Simulation summary

Task: estimate the vdW-DF-cx result for SrBaNI [P-3m1, No. 164].
Answer: mean electron mass 0.73 electron masses

Task: estimate the PET-MAD-S 1.6 (machine-learned potential) result for Ba2BiTaO6 [R-3] (at 20 GPa).
Answer: volume 14.0 Å³ per atom

Q: What does GGA-PBEsol give for GdCuO2 [P6_3/mmc, No. 194] (under biaxial strain of -1% in the (0001) plane)?
A: The strain normal to the (0001) plane is 0.714 %.

Q: What does GFN1-xTB (tight binding) give for InGa2Al2P5 [Imm2, No. 44]?
A: The shear modulus (Hill average) is 36.01 GPa, the Young's modulus (Hill average) is 92.41 GPa, the Poisson's ratio (Hill average) is 0.283, the Vickers hardness (empirical estimate) is 5.438 GPa, the longitudinal speed of sound in a polycrystal is 5.907 km/s and the transverse speed of sound in a polycrystal is 3.250 km/s.

Q: What does vdW-DF3-opt1 give for IrPtCu2 [P4mm, No. 99] (in the IrNiCu2 lattice)?
A: The density of states within about 0.2 eV of the Fermi level is 0.854 states/eV per atom and the mean Fermi velocity is 3.730 10⁵ m/s.

Task: estimate the MN12-SX result for YPd2Cd [P6_3/mmc, No. 194] (at a pressure of 9 GPa).
Answer: calculated band gap 0.00 eV

Q: What does HSE give for Ti6Ga2BC [Fm-3m, No. 225]?
A: The longitudinal speed of sound in a polycrystal is 7.787 km/s, the transverse speed of sound in a polycrystal is 4.724 km/s and the elastic Debye temperature is 637.0 K.

Q: What does HSE12s give for CoPt3 [C2/m, No. 12] (biaxially strained by +3.6% in the (001) plane, cell otherwise fixed)?
A: The density of states within about 0.2 eV of the Fermi level is 0.430 states/eV per atom, the spin polarisation near the Fermi level is -35.47 %, the largest spin moment on one atom is 2.677 μB, the energy relative to the unstrained cell is 52.19 meV/atom and the mean in-plane stress, positive in tension is 14.22 GPa.
In experiments on unstrained CoPt3 (Cu3Au type, Pm-3m), the ordered moment is 1.64 μB (for Co, atomically ordered).

Q: What does GGA-PBEsol give for HfTiWPd [P4mm, No. 99]?
A: The bulk modulus is 181 GPa.

Task: estimate the PET-OMAD-S (machine-learned potential) result for D0a NbNi3 ([010] axis strained uniaxially by -2%).
Answer: energy relative to the unstrained cell 4.570 meV/atom and uniaxial stress, positive in tension -6.294 GPa

Task: estimate the r²SCAN result for B2PSb [R3m] (+2% uniaxial strain along [11-20], other dimensions held).
Answer: mean distance to the nearest neighbour 2.056 Å, shortest distance from Sb to its first shell of neighbours 2.182 Å and longest distance from Sb to its first shell of neighbours 2.297 Å

Task: estimate the r²SCAN+SOC result for Ga5P2AsSb2 [I-4m2, No. 119] (in the In5P2AsSb2 lattice).
Answer: calculated band gap 0.00 eV